DFT results

We ran rev-vdW-DF2 on the reaction H2O2* + O* → OOH* + OH* on Mo(110) precovered with 10.7 O per nm² (1.12 nm² cell) (remark: this method missed its lab check on clean surfaces' barriers; an adsorbed state may be short-lived; the layer has a lower arrangement that the search missed; the layer rearranges into a higher form than its reference, and a lower one may exist; only an estimate, as no saddle converged) and found that its activation barrier from the separately adsorbed reactants is 0.53 eV.
When the reaction Ti(CH3CH(CH3)O)4* + H* → Ti(CH3CH(CH3)O)3* + CH3CH(CH3)OH* on Si/Ti-terminated Ti5Si3(0001) is calculated with r²SCAN+rVV10//rev-vdW-DF2 (remark: the same calculation in rev-vdW-DF2 missed its lab check; run without spin, with rev-vdW-DF2's change with spin added; the program warned about an electronic state; the saddle is only one stage's, and another may be higher; a much lower path may exist; DFT didn't follow the whole path), the activation barrier from the separately adsorbed reactants is 2.95 eV.
We ran r²SCAN+rVV10//rev-vdW-DF2 on the reaction CHCHCHCC* + O* → CCHCHCC* + OH* on Ir(100) (remark: the same calculation in rev-vdW-DF2 missed its lab check; a lower minimum lies just before the saddle) and found that its activation barrier from the separately adsorbed reactants is 0.53 eV.
When the reaction Ru(dmpd)2* + O* → Ru(CH3C(CH)CHC(CH2)CH3)(dmpd)* + OH* on Ru(0001) precovered with 7.5 O per nm² (1.59 nm² cell, dmpd: 2,4-dimethylpentadienyl) is calculated with rev-vdW-DF2 (remark: this method missed its lab check on clean surfaces' barriers), the activation barrier from the separately adsorbed reactants is 1.08 eV.
When the reaction Ni(CH2CHCH2)(Cp)* + H* → Ni(CH2CHCH2)* + CpH* on Ni-terminated δ-Ni2Si(100) (axes b < a < c) precovered with 7.6 H per nm² (1.05 nm² cell) is calculated with r²SCAN+rVV10//rev-vdW-DF2 (remark: the same calculation in rev-vdW-DF2 missed its lab check on clean surfaces' barriers; the layer rearranges into a higher form than its reference, and a lower one may exist; an adsorbate's ring lies on the surface, and has nearly left its metal; the barrier may be too low, as DFT didn't follow the whole path; DFT didn't follow the whole path), the activation barrier from the separately adsorbed reactants is 0.50 eV.
We ran rev-vdW-DF2 on the reaction Rh(cod)(Cp)* + O* → Rh(cyclo[CH2CH2CHCHCH2CHCHCH])(Cp)* + OH* on Rh(111) precovered with 7.6 O per nm² (1.57 nm² cell, cod: 1,5-cyclooctadiene) (remark: this method missed its lab check on clean surfaces' barriers; the layer rearranges into a higher form than its reference, and a lower one may exist; the layer has a lower arrangement that the search missed; the search may have missed a lower arrangement of the layer) and found that its activation barrier from the separately adsorbed reactants is 0.91 eV.
When the surface step Al(CH3)3Cl* + Cu* → Al(CH3)2Cl* + Cu(CH3)* on the Al/Cu-terminated (001) surface of η2-CuAl, indexed with axes b < c < a is calculated with r²SCAN+rVV10//rev-vdW-DF2 (remark: the same calculation in rev-vdW-DF2 missed its lab check), the activation barrier from the separately adsorbed reactants is 0.59 eV.
We ran rev-vdW-DF2 on CH3C(CH3)O* + O* → CH3C(CH2)O* + OH* on W(110) (remark: this method missed its lab check) and found that its activation barrier from the separately adsorbed reactants is 1.31 eV.
We ran optB88-vdW//rev-vdW-DF2 on the reaction Al(N(CH3)2)3* + ZrF4* → Al(N(CH3)2)3F* + ZrF3* on Al-terminated D023-ZrAl3(110) (remark: the same calculation in rev-vdW-DF2 missed its lab check) and found that its activation barrier from the separately adsorbed reactants is 1.54 eV.